Simulation summary

Task: estimate the r2SCAN on r2SCAN+rVV10 geometries result for intact adsorbed Cr(CO)6 on hydroxylated m-HfO2(-111) slab with 2.3 singly coordinated and 2.3 bridge-bonded OH groups per nm² of surface (coverage = 0.76/nm2) (remark: a bond of the surface opens).
Answer: change in vacuum level on adsorption (after minus before) 0.42 eV

Q: What does r2SCAN on r2SCAN+rVV10 geometries give for intact adsorbed C2H4 on clean β-Si3N4(0001) surface (coverage = 0.67/nm2) (remark: the surface is metastable, as it has a lower form)?
A: The change in vacuum level on adsorption (after minus before) is -0.32 eV.

Q: What does r2SCAN on r2SCAN+rVV10 geometries give for the adsorbed product of the step O-H* + (O)2Si(OEt)2* → (O)3Si(OEt)* + EtOH (earlier: Si(OEt)4 binds at O-H and loses OEt as EtOH, then the grafted group loses OEt as EtOH to another O-H) on amorphous SiO2 with 4.1 OH per nm² (coverage 0.69 per nm²) (remark: one small patch, and a learned potential made the glass; the surface is metastable, as it has a lower form; the product may have lower forms)?
A: The change in vacuum level on adsorption (after minus before) is -0.10 eV.

Task: estimate the r2SCAN on r2SCAN+rVV10 geometries result for intact adsorbed SiF4 on (0001)-oriented wurtzite-phase ZnO, surface-hydroxylated to 5.6 bridging OH groups/nm² (coverage = 0.92/nm2) (remark: the slab has an unscreened polarization field; a bond of the surface opens).
Answer: change in vacuum level on adsorption (after minus before) 1.49 eV

Q: What does r2SCAN on r2SCAN+rVV10 geometries give for intact adsorbed ZrCl4 on bare Ge(100), with buckled dimers (p(2×2)) (coverage 0.78 per nm²)?
A: The change in vacuum level on adsorption (after minus before) is 0.47 eV.

Q: What does r2SCAN on r2SCAN+rVV10 geometries give for intact adsorbed Ti(OEt)4 on hydroxyl-covered (0001) face of alpha-Al2O3 bearing 15.3 bridged OH groups per square nanometre (coverage = 0.73/nm2)?
A: The change in vacuum level on adsorption (after minus before) is -0.44 eV.

Q: What does r2SCAN on r2SCAN+rVV10 geometries give for reacted CO2 (inserted into a surface Si-Si bond) on silicon (100) surface in the 2×1 reconstruction with one fluorine atom bonded to each dimer atom (coverage = 0.85/nm2) (remark: other products may be lower)?
A: The change in vacuum level on adsorption (after minus before) is 0.30 eV.

Q: What does r2SCAN on r2SCAN+rVV10 geometries give for intact adsorbed aniline on clean 4H-SiC(11-20) surface (coverage = 0.93/nm2)?
A: The change in vacuum level on adsorption (after minus before) is -1.16 eV.